First-principles data

bare Ge(100) p(2x2) slab with tilted dimers, one impact of a neutral 50 eV Ar atom, incident along the normal, aimed at a point 0.1 Å from the middle of the widest gap between the top atoms, on a line that passes 1.88 Å from Ge 1.6 Å below the top and 0.26 Å from Ge 3.0 Å below the top, slab at 0 K | r2SCAN molecular dynamics (remark: one trajectory, not a mean) | kinetic energy of the atoms that stay (at the run's end, after 657 fs) 4.39 eV | gain in potential energy (at the run's end, after 657 fs) 4.70 eV | energy carried off by the damping that stands for the surrounding solid (at the run's end, after 657 fs) 35.58 eV
bare W(110) slab, one impact of a neutral 35 eV Ar atom, incident along the normal, aimed at a point 0.1 Å from the middle of the widest gap between the top atoms, on a line that passes 1.57 Å from W at the top and 1.73 Å from W at the top, slab at 0 K | r2SCAN molecular dynamics (remark: one trajectory, not a mean) | kinetic energy of the atoms that stay (at the run's end, after 703 fs) 6.22 eV | gain in potential energy (at the run's end, after 703 fs) 6.73 eV | energy carried off by the damping that stands for the surrounding solid (at the run's end, after 703 fs) 15.73 eV
fluorinated monoclinic HfO2(-111), with 18.3 F per nm², one impact of a neutral 50 eV Ar atom, incident along the normal, on a line that passes 1.88 Å from F 1.8 Å above the top and 1.18 Å from F 1.2 Å above the top, slab at 0 K | r2SCAN molecular dynamics (remark: one trajectory, not a mean) | kinetic energy of the atoms that stay (at the run's end, after 478 fs) 9.28 eV | gain in potential energy (at the run's end, after 478 fs) 16.17 eV | energy carried off by the damping that stands for the surrounding solid (at the run's end, after 478 fs) 20.65 eV
F/SiO2(101) (α-cristobalite, F coverage 4.9 nm⁻²), one impact of a neutral 50 eV Ar atom, incident along the normal, aimed at a point 0.1 Å from the highest Si atom, on a line that passes 0.72 Å from F 1.3 Å above the top and 0.10 Å from Si 0.1 Å below the top, slab at 0 K | r2SCAN molecular dynamics (remark: one trajectory, not a mean) | kinetic energy of the atoms that stay (at the run's end, after 227 fs) 14.25 eV | gain in potential energy (at the run's end, after 227 fs) 20.90 eV | energy carried off by the damping that stands for the surrounding solid (at the run's end, after 227 fs) 11.61 eV
p(2×2)-reconstructed Si(100) (initially bare, buckled dimers) after an uptake of 13.5 F atoms nm⁻², one impact of a neutral 75 eV Ar atom, incident along the normal, aimed at a point 0.1 Å from the middle of the widest gap between the top atoms, on a line that passes 1.44 Å from F 0.5 Å below the top and 0.89 Å from Si 3.5 Å below the top, slab at 0 K | r2SCAN molecular dynamics (remark: the slab is thin for this impact; one trajectory, not a mean) | kinetic energy of the atoms that stay (at the run's end, after 544 fs) 3.50 eV | gain in potential energy (at the run's end, after 544 fs) 14.14 eV | energy carried off by the damping that stands for the surrounding solid (at the run's end, after 544 fs) 56.28 eV
rearranged form of amorphous Al2O3 with F, one impact of a neutral 25 eV Ar atom, incident along the normal, aimed at a point 0.1 Å from the middle of the widest gap between the top atoms, on a line that passes 0.39 Å from Al 1.4 Å below the top and 1.55 Å from O 0.9 Å below the top, slab at 0 K | r2SCAN molecular dynamics (remark: one trajectory, not a mean; a learned potential made the glass) | kinetic energy of the atoms that stay (at the run's end, after 260 fs) 7.53 eV | gain in potential energy (at the run's end, after 260 fs) 7.76 eV | energy carried off by the damping that stands for the surrounding solid (at the run's end, after 260 fs) 7.87 eV